[HSE06] LaPu2B6C3 [No. 166] (remark: not the ground state; doubtful: it includes the strain energy of another functional's geometry): energy of mixing from PuB2C and LaB2C in the R-3m structure = -19.39 meV/atom